CMn2 in P-3m1 was studied in HSE06, where its minimum optical phonon frequency ω_min at the Γ point (imaginary modes negative) equals 206.9 cm^-1.